Calculated properties

At the r2SCAN level, the (110) surface of TaAu2Cu (space group P4/mmm) (4.1 Å film) shows a mean distance to the nearest neighbour of 2.658 Å, a distance between the film's outermost nuclei of 2.184 Å and a shortest distance between two atoms of 2.633 Å.
According to PBEsol, the CsRbO (11-20) surface (space group No. 160) (4.1 Å thin film) has a mean distance to the nearest neighbour of 2.553 Å, a distance between the film's outermost nuclei of 2.715 Å and a shortest distance between two atoms of 2.532 Å.
At the r2SCAN level, the PdAuIn2 (10-10) surface (space group No. 164) (3.6 Å thin film) shows a mean distance to the nearest neighbour of 2.663 Å, a distance between the film's outermost nuclei of 1.831 Å and a shortest distance between two atoms of 2.642 Å.
According to r2SCAN, the (110) surface of TiTaNbRh (space group F-43m) (6.7 Å film) has a mean distance to the nearest neighbour of 2.684 Å, a distance between the film's outermost nuclei of 4.691 Å and a shortest distance between two atoms of 2.618 Å.
At the r2SCAN level, the FrGaP (1 0 0) surface (space group No. 71) (7.7 Å thin film) shows a mean distance to the nearest neighbour of 2.639 Å, a distance between the film's outermost nuclei of 6.635 Å and a shortest distance between two atoms of 2.152 Å.
According to PBEsol, a slab model of the (100) surface of Sr2ZnPAs (~14 Å thick, indexed on the ordered crystal's axes, outermost P replaced by Bi) has a mean distance to the nearest neighbour of 2.703 Å, a height between the outermost atoms of 13.84 Å and a distance from a replaced site to the nearest atom of the rest of the film of 2.710 Å.
According to HSE06, the MgZn2WN4 (1 0 0) surface (space group No. 121) (9.4 Å thin film) has a mean distance to the nearest neighbour of 1.889 Å, a distance between the film's outermost nuclei of 9.237 Å and a shortest distance between two atoms of 1.798 Å.
According to PBEsol, the Ti2FeAl3 (10-10) surface (space group No. 194) (13.1 Å thin film) has a mean distance to the nearest neighbour of 2.571 Å, a distance between the film's outermost nuclei of 11.91 Å and a shortest distance between two atoms of 2.433 Å.
According to HSE06, the LaHfSbO6 (11-20) surface (space group No. 149) (10.8 Å thin film) has a mean distance to the nearest neighbour of 2.002 Å, a distance between the film's outermost nuclei of 9.855 Å and a shortest distance between two atoms of 1.888 Å.
According to HSE06, the HgZn3STe3 (0 1 0) surface (space group No. 38) (12.7 Å thin film) has a mean distance to the nearest neighbour of 2.520 Å, a distance between the film's outermost nuclei of 13.21 Å and a shortest distance between two atoms of 2.340 Å.
According to HSE06, the (11-20) surface of Mg2Cd2S3Te (space group P3m1) (8.4 Å film) has a mean distance to the nearest neighbour of 2.476 Å, a distance between the film's outermost nuclei of 7.653 Å and a shortest distance between two atoms of 2.350 Å.
According to r2SCAN, the La3FeGa3Ge2 (10-10) surface (space group No. 189) (18.5 Å thin film) has a mean distance to the nearest neighbour of 2.640 Å, a distance between the film's outermost nuclei of 17.21 Å and a shortest distance between two atoms of 2.280 Å.
At the r2SCAN level, the In4SnTe5 (1 0 0) surface (space group No. 139) (6.6 Å thin film) shows a mean distance to the nearest neighbour of 3.005 Å, a distance between the film's outermost nuclei of 4.689 Å and a shortest distance between two atoms of 2.915 Å.
At the r2SCAN level, the ZrCoGe (0 1 0) surface (space group No. 62) (7.8 Å thin film) shows a mean distance to the nearest neighbour of 2.425 Å, a distance between the film's outermost nuclei of 6.323 Å and a shortest distance between two atoms of 2.311 Å.
At the PBEsol level, a slab model of the (100) surface of SrCu2As2 (~11 Å thick, indexed on the ordered crystal's axes, outermost Cu replaced by Ag) shows a mean distance to the nearest neighbour of 2.567 Å, a height between the outermost atoms of 9.016 Å and a distance from a replaced site to the nearest atom of the rest of the film of 2.561 Å.
According to r²SCAN+D3(BJ), a two-dimensional structure of HfPtSe2Te2 (space group No. 8) (1-layer slab) has a mean distance to the nearest neighbour of 2.606 Å, a height between the outermost atoms of 3.392 Å, a lattice constant a of 3.832 Å and a lattice constant b of 6.425 Å.
At the r2SCAN level, the Zr5RuCo4 (1 1 0) surface (space group No. 123) (6.7 Å thin film) shows a mean distance to the nearest neighbour of 2.699 Å, a distance between the film's outermost nuclei of 4.653 Å and a shortest distance between two atoms of 2.589 Å.
According to PBEsol, a slab model of the (010) surface of Ca2VO4 (~14 Å thick, indexed on the ordered crystal's axes, outermost Ca replaced by Mg) has a mean distance to the nearest neighbour of 1.998 Å, a height between the outermost atoms of 12.12 Å and a distance from a replaced site to the nearest atom of the rest of the film of 1.961 Å.
At the PBEsol level, a slab model of the (100) surface of SrPd2P4 (~10 Å thick, indexed on the ordered crystal's axes, outermost P replaced by As) shows a mean distance to the nearest neighbour of 2.357 Å, a height between the outermost atoms of 10.39 Å and a distance from a replaced site to the nearest atom of the rest of the film of 2.303 Å.
At the r2SCAN level, the (11-20) surface of LaSc2NO2 (space group P-3m1) (4.8 Å film) shows a mean distance to the nearest neighbour of 2.110 Å, a distance between the film's outermost nuclei of 5.095 Å and a shortest distance between two atoms of 2.008 Å.
According to r2SCAN, the ScZr2Au6 (0 1 0) surface (space group No. 12) (15.3 Å thin film) has a mean distance to the nearest neighbour of 2.871 Å, a distance between the film's outermost nuclei of 12.81 Å and a shortest distance between two atoms of 2.856 Å.
According to HSE06, the α-Na3SbS4 (0 0 1) surface (10.8 Å thin film) has a mean distance to the nearest neighbour of 2.553 Å, a distance between the film's outermost nuclei of 10.10 Å and a shortest distance between two atoms of 2.327 Å.
According to r2SCAN, the Y3AsS2 (11-20) surface (space group No. 164) (3.9 Å thin film) has a mean distance to the nearest neighbour of 2.631 Å, a distance between the film's outermost nuclei of 2.511 Å and a shortest distance between two atoms of 2.594 Å.
At the r2SCAN level, the (11-20) surface of In2Al2N3P (space group P3m1) (6.8 Å film) shows a mean distance to the nearest neighbour of 1.986 Å, a distance between the film's outermost nuclei of 6.942 Å and a shortest distance between two atoms of 1.770 Å.